Calculated properties

compound, symmetry, theory, remark, energy per atom referenced to form 1 in space group P-1 [meV/atom]
SrC2, #12, AM05, doubtful: it includes the strain energy of another functional's geometry, -6.290